Calculations on a surface O atom (bonded to 2 Ti, and to Cl of the adsorbate; 0.9 Å below the adsorbate-free surface's top heavy atom) beside intact adsorbed ClF3 on hydroxylated anatase TiO₂(001) surface (4.7 terminal OH/nm²) (at a coverage of 0.78/nm²) with r2SCAN ΔSCF on r2SCAN+rVV10 geometries (remark: its lab check passed, but had no case like this; the real surface's full reconstruction is left out; partly dissociated, with a bond stretched by over 18%) yield a binding energy Eb of the oxygen 1s level with respect to the vacuum level of the surface without adsorbates (calibrated to one measured line) of 536.96 eV, an O 1s core-level shift with respect to the substrate line of 1.31 eV, an initial-state component of the O 1s binding energy shift with respect to the substrate line of 1.02 eV and a relaxation contribution to the O 1s chemical shift with respect to the substrate peak of 0.29 eV.

With RPBE ΔSCF on r2SCAN+rVV10 geometries, we obtain for a surface O atom (bonded to 3 Ti, and to In of the adsorbate; level with the adsorbate-free surface's top heavy atom; one of 2 alike) beside the adsorbed product of the step O-H* + InMe3 → O-InMe2* + CH4 on TiN(111), with a full layer of O in the places of the next N, and H on one O in three (coverage 1.08 per nm²) (remark: its lab check passed, but had no case like this; an idealized termination; the product may have lower forms) an O 1s BE (vs. EF, one-point calibration to experiment) of 530.43 eV.